First-principles data

We ran r2SCAN on La4SiZn [F-43m] and found that its formation energy is -0.32 eV/atom.